{"formula": "O vacancy with 2 N in place of 2 O beside it near the interface of orthorhombic HfO2(100) on amorphous SiO2", "case": "0.7 Å into the orthorhombic HfO2 from interface 1", "xc": "HSE06", "remark": "one site in one model; involves a charge at which two N have bonded as N2 or its anion; the defect moves or rebonds away from this site; includes a wider rearrangement of the stack; its depth differs with its charge; this method missed its lab check", "CTL (+6/+4) relative to the o-HfO2 VBM [eV]": 1.49}